Q: What does r²SCAN+rVV10 give for a VIr₃(110) (Pm3̄m)/AlSb(110) (F4̄3m) junction?
A: The shortest nearest-neighbor distance across the interface is 2.44 Å and the interfacial dipole energy is 0.167 eV.

Q: What does r²SCAN+rVV10 give for P-31m Ta2N(10-10) on R-3m MgCN2(01-12)?
A: The shortest nearest-neighbor distance across the interface is 2.14 Å and the interfacial dipole energy is 1.09 eV.